First-principles data

| formula | symmetry | system | functional | result |
|---|---|---|---|---|
| Ga3InAs3Sb | Cm | - | DFT-r2SCAN | volume per atom 25.6 A^3/atom |
| ScAlO3 | R3c | -1.2% uniaxial strain along [0001] | RPBE | strain energy 0.983 meV/atom; uniaxial stress (+ tensile, − compressive) -2.569 GPa |